According to r2SCAN, CoYGeH (P4/nmm) has an energy of formation of -0.67 eV/atom.
At the r2SCAN level, Na2Cm2Ti3O10 (I4/mmm) shows an energy of formation of -3.18 eV/atom.
According to r²SCAN+U+rVV10, V3Br8 (R-3m) has an energy of formation of -1.08 eV/atom.
At the r²SCAN+rVV10 level, TlSrLaCl6 (P-31c) shows an energy of formation of -2.42 eV/atom.
At the r²SCAN+rVV10 level, Ta2Se8I (I422) shows an energy of formation of -0.58 eV/atom.
According to r2SCAN, Co9Mg2Ca (R-3m) has an energy of formation of 0.05 eV/atom.
According to r2SCAN, Y3NS2 (Immm) has an energy of formation of -2.10 eV/atom.
According to r²SCAN+U, potassium manganese chloride (Pnma) has an energy of formation of -1.90 eV/atom. In experiments on KMnCl3 (phase not stated), the formation enthalpy is -223.4 kcal/mol (298 K, solution calorimetry).
According to r²SCAN+U+rVV10, Fe2NiBr8 (C2/m) has an energy of formation of -0.60 eV/atom.
At the r2SCAN level, Ag3PdF7 (Cm) shows an energy of formation of -1.36 eV/atom.
At the r²SCAN+rVV10 level, AlBiS3 (Ama2) shows an energy of formation of -0.81 eV/atom.
According to r²SCAN+rVV10, MgNa2Te2 (Ibam) has an energy of formation of -1.07 eV/atom.
At the r2SCAN level, Mg5SrSi2 (Immm) shows an energy of formation of -0.22 eV/atom.
At the r2SCAN level, ScAu3 (I4/mmm) shows an energy of formation of -0.64 eV/atom.
According to r2SCAN, Cu3Zr3C (Fd-3m) has an energy of formation of -0.40 eV/atom.
According to r2SCAN, AgZnF6 (R-3) has an energy of formation of -1.57 eV/atom.
According to r²SCAN+U+rVV10, NiFeBr6 (C2/m) has an energy of formation of -0.45 eV/atom.
According to r²SCAN+rVV10, VTiS4 (C2/m) has an energy of formation of -1.26 eV/atom.
At the r2SCAN level, LaBaON (R3m) shows an energy of formation of -2.10 eV/atom.
At the r2SCAN level, Er3ONS2 (C2/m) shows an energy of formation of -2.74 eV/atom.
According to r²SCAN+rVV10, Tl3SnBr6 (R-3) has an energy of formation of -0.85 eV/atom.
At the r²SCAN+rVV10 level, RbCl8 (C2/m) shows an energy of formation of -0.62 eV/atom.
At the r2SCAN level, Co7Mo6 (R-3m) shows an energy of formation of 0.08 eV/atom.
At the r2SCAN level, C-type praseodymium sesquioxide shows an energy of formation of -3.55 eV/atom. In experiments on it, the formation enthalpy is -1827 kJ/mol (C-type (bcc), 298.15 K).
According to r2SCAN, CsAcSe2O8 (P-3) has an energy of formation of -1.69 eV/atom.
At the r²SCAN+rVV10 level, CsRbPbSe2 (C2/m) shows an energy of formation of -1.00 eV/atom.
According to r²SCAN+rVV10, BiZnBaF (P4/nmm) has an energy of formation of -1.92 eV/atom.
According to r²SCAN+rVV10, Na2Ni(CN)4·3H2O (P-1) has an energy of formation of -0.56 eV/atom.
According to r2SCAN, CuNi14Mo (P4/mmm) has an energy of formation of 0.03 eV/atom.
According to r2SCAN, Cu5Rh5B2 (F-43m) has an energy of formation of -0.17 eV/atom.
According to r2SCAN, ZnZrY (Cmcm) has an energy of formation of -0.21 eV/atom.
According to r2SCAN, SnHgCa (P6_3mc) has an energy of formation of -0.60 eV/atom.